1. ZnCdMg₂O₄ (space group P3m1), (0001)-plane biaxial strain: -1.2%: rSCAN conduction-band effective mass 0.30 mₑ
2. O (space group C2/m), at 3 GPa: PBEsol+D3(BJ) (remark: doubtful) conduction-band effective mass 1.35 mₑ
3. Ti₂ZrSnO₈ (space group P422): PBEsol conduction-band effective mass 0.55 mₑ
4. Hg₃Mg₂Te₅ (space group I-4m2), (001)-plane biaxial strain: +0.8%: PBEsol (remark: doubtful: the gap is so narrow that the bands may be inverted) conduction-band effective mass 0.03 mₑ
5. Ga₂CuPS₂ (space group I-4m2), ε_[001] = +4.5%, uniaxial: revTPSS conduction-band effective mass 0.14 mₑ
6. YIn3AlN5 (space group Imm2), on the lattice of ScIn3AlN5: PBEsol conduction-band effective mass 0.11 mₑ
7. Sr₃AsClBr₂ (space group P4/mmm), (001)-plane biaxial strain: -1%: TASK conduction-band effective mass 0.43 mₑ
8. C₆F₄Cl₂ (space group P2₁/c): r²SCAN+D3(BJ)-ATM conduction-band effective mass 0.72 mₑ
9. InGaB2As4 (space group Cm): LDA (remark: doubtful: the gap is so narrow that the bands may be inverted) conduction-band effective mass 0.18 mₑ
10. KSeO4 (space group P-1), +2.25% uniaxial strain along [100]: PBEsol conduction-band effective mass 1.42 mₑ
11. CO2 (space group P42/mnm), at 6 GPa: r²SCAN+D3(BJ) conduction-band effective mass 0.81 mₑ
12. Al₄InNSb₄ (space group I-4), under an applied pressure of 1 GPa: BLYP+D3 (remark: doubtful: the gap is so narrow that the bands may be inverted) conduction-band effective mass 0.06 mₑ